First-principles data

ZrPd3 (Pm-3m), neutral Zr vacancy, 32-atom cell, Pd-rich
functional: r2SCAN
E_f: -0.54 eV

K2CdSnS4 (I-42m), (001) surface, 6.7 Å film
functional: PBEsol
computed E_g: 0.59 eV
measured: bulk K2CdSnS4 (monoclinic): band gap 2.2 eV

W5Nb4 (I4/mmm), (100) facet, film thickness 9.6 Å
functional: HSE06
remark: doubtful: it includes the strain energy of another functional's geometry
specific surface energy: 3.89 J m⁻²

Se2Cl (C2/m), P_Se center (3-fold site), site fraction 1/24
functional: r2SCAN+D3(BJ)
length of lattice vector a: 12.78 angstrom
lattice parameter b: 3.574 angstrom
c lattice constant: 7.473 angstrom
mean dopant–neighbour distance over the 3 closest atoms: 2.334 angstrom
relative variation of the volume per atom: -0.898 %

B1 yttrium mononitride, Pt_Y center, site fraction 1/16
functional: MACE-MPA-0+D3(BJ) (machine-learned potential)
substitutional energy: 6.64 eV

Ta4Ir (I4/m), Co substituting for Ir, 1 in 5
functional: PBEsol
substitutional energy: 1.37 eV

AgAlO2 (P63/mmc), Fe substituting for Al, 1 in 8
functional: HSE06
substitutional energy: 3.78 eV

BaSi7P10 (P1), Se_P center (site 3 of 10), site fraction 1/20
functional: r2SCAN
remark: doubtful
substitutional energy: 0.68 eV